Simulation summary

| Formula | Symmetry | Case | Functional | Remark | Result |
|---|---|---|---|---|---|
| α-quartz SiO2 | P3221 | Fe on Si's site, charge -1, spin 5/2, about C2 symmetry, nucleus: O with 2 Si at 1.61 to 1.63 Å, 4.31 Å from the atom with the most spin, mean of 2 alike | HSE06 | - | principal ¹⁷O hyperfine value (smallest in size) -0.07 MHz; principal ¹⁷O hyperfine value (middle in size) -0.11 MHz; principal ¹⁷O hyperfine value (largest in size) -0.88 MHz; core-polarization part of the isotropic ¹⁷O hyperfine coupling 0.13 MHz |
| Al2Ti | Cmmm, no. 65 | V(Al), 4-fold m2m site, setting with a < b | r2SCAN + dilute-defect thermodynamics | this method missed its lab check on diffusion in compounds; uses lower magnetic states in which it wasn't relaxed | effective (Arrhenius) formation energy at 300 °C (stoichiometric crystal) 2.40 eV; effective (Arrhenius) formation energy at 300 °C (0.2 at.% excess Al) 2.78 eV; effective (Arrhenius) formation energy at 300 °C (0.2 at.% excess Ti) 2.01 eV |
| beta-silicon nitride | - | nearest-neighbor Mg(Si)–C(Si) pair, q = -2, point group C1 | HSE06 at r2SCAN's lattice | further local modes may be missing | bond length C-N (the shortest at the defect) 1.318 Å |
| perovskite GdScO3 | - | (001) film at +1% biaxial strain, space group P21/m | r2SCAN+rVV10 | not checked against measurements; 4f levels left out | share of O in the valence band edge 0.95; share of Sc in the conduction band edge 0.80; share of Gd in the conduction band edge 0.12; share of O in the conduction band edge 0.08 |